Calculated properties

Crystal; Space group; Functional; Volume per atom [Å3/atom]
BeCa2O3; No. 44; PBEsol; 11
Cd6SSe3Te2; No. 157; Stillinger-Weber (force field); 29